At the r²SCAN level, a H–H defect pair (H_i–H_i) in β-silicon carbide (3C polytype, charge 0, Cs symmetry, local vibrational mode: the highest of 5, mainly a stretch of C-H) (remark: rough, as the stretch pulls hard on its neighbours) shows a harmonic isotopic wavenumber shift for H → D substitution at both H sites of the defect of -890.0 cm⁻¹, a ratio of harmonic wavenumbers before and after replacing both H atoms in the defect with deuterium of 1.376 and a ¹²C→¹³C isotope shift of the harmonic frequency for one C atom 1.08 Å from the defect's H of -6.6 cm⁻¹.